According to vdW-DF2, Pt3RhCu2Al6 (I4mm) has a volume of 15.2 A^3/atom.

According to LDA, GaMn (P2₁3, No. 198) (at 5 GPa) has an electronic density of states near the Fermi level (within about 0.2 eV) of 1.009 states/eV per atom, a spin polarization near the Fermi level of -24.84 % and a highest spin magnetic moment among all atomic sites of 2.213 Bohr magnetons.